## monoclinic GaLaMg₂MnP₄ [P2₁/m, #11]
r2SCAN+rVV10 results
formation energy per atom: -0.83 eV per atom

## cubic CdMn [Pm3̄m, #221]
r²SCAN results
formation energy per atom: 0.07 eV per atom

## GaSnO2 [C2/m]
r2SCAN+rVV10 results
formation energy per atom: -1.56 eV per atom

## tetragonal Ca₃PS₃Sc [P4/mmm, #123]
r²SCAN results
formation energy per atom: -2.19 eV per atom

## tetragonal Al₂FeRh [P4/mmm, #123]
r²SCAN results
formation energy per atom: -0.66 eV per atom

## In2IrO6 [P42/mnm]
r²SCAN results
formation energy per atom: -1.28 eV per atom

## orthorhombic Cu₄O₉Sr₃Tc₂ [Cmme, #67]
r2SCAN+U results
formation energy per atom: -1.78 eV per atom

## monoclinic Hf₃N₅Sc [Cm, #8]
r²SCAN results
formation energy per atom: -1.91 eV per atom

## triclinic BaMo₂O₆ [P1̄, #2]
r²SCAN results
formation energy per atom: -2.48 eV per atom

## HfMnNiZn2Ge4 [P4/nmm]
r²SCAN results
formation energy per atom: -0.16 eV per atom

## hexagonal GeIr₄Mn₃ [P6̄m2, #187]
r²SCAN results
formation energy per atom: -0.26 eV per atom

## tetragonal Au₃Ir₂ [P4/nmm, #129]
r²SCAN results
formation energy per atom: 0.03 eV per atom

## orthorhombic Mo₂O₅Sr₂ [Cmcm, #63]
r²SCAN results
formation energy per atom: -2.50 eV per atom

## ZrSiSe4 [P21/c]
r2SCAN+rVV10 results
formation energy per atom: -1.02 eV per atom

## orthorhombic BiNbTa₆ [Pmm2, #25]
r²SCAN results
formation energy per atom: 0.04 eV per atom

## FeHfNS2 [P3m1]
r2SCAN+rVV10 results
formation energy per atom: -1.22 eV per atom